Calculated properties

Task: estimate the rev-vdW-DF2 result for Cu(CF3C(O)CC(CF3)O) adsorbed on Al/Cu-terminated η2-CuAl(001) (axes b < c < a).
Answer: adsorbate Cu–O bond length 2.17 Å and longest C-F bond length in the adsorbate 1.36 Å